First-principles data

compound; symmetry; case; method; remark; mh* (harmonic average over directions) [mₑ]
2H-CdI2; P-3m1; sheet, 4 layers; LAK; -; 0.613
LaLuY2O6; Cm, no. 8; -; r2SCAN meta-GGA; doubtful; 1.201
Na2TaNbO6; C2, no. 5; -; DFT (PBEsol); -; 2.386
CsK2Cl3; C2/m, no. 12; -; DFT-LDA; doubtful; 1.394
LiO4I; I41/a, no. 88; -; PBE+D3(BJ); doubtful; 3.544
NaLiTaNbO6; R3, no. 146; -; PW91; -; 2.792
HfZrSe4; P2/c, no. 13; -; rev-vdW-DF2; doubtful: the gap is so narrow that the bands may be inverted; 0.277
As2S3; P-1, no. 2; -; DFT-LDA; -; 1.171
In2SeS; R3m; sheet, 2 layers; r2SCAN+D4; -; 5.291
Y3BiO4SeS; Amm2, no. 38; -; DFT (PBE); -; 1.335
BaSrO4; Pmn21, no. 31; -; PBE+D3(BJ); -; 2.266
Janus SnSSe; -; -; r2SCAN+D3(BJ); doubtful; 0.695
Ge2SnSiO8; P1, no. 1; -; r2SCAN+D3(BJ); -; 3.711
GaAlS3; C2/m, no. 12; -; AM05; doubtful; 0.467
HfZrGeTiO8; P2, no. 3; -; DFT (PBE); doubtful; 2.321
VHfZrNbO8; I-4, no. 82; -; r2SCAN meta-GGA; doubtful; 4.025